First-principles data

ruthenium aluminide (space group Pm-3m), step running parallel to [010] on Al-terminated (100) terraces, unreconstructed, one layer high; DFT-PBEsol (remark: not checked against measurements; not resolved from the numerical error); step-step repulsion coefficient A (in an energy per length of A/w² for terraces of width w) 320 meV Å